Calculated properties

Pd2Rb3CsH8 (P-4)
functional: SOGGA
remark: doubtful: it includes the strain energy of another functional's geometry
mixing enthalpy with respect to P42/mnm Cs2PdH4 and P42/mnm Rb2PdH4: 2.208 meV atom⁻¹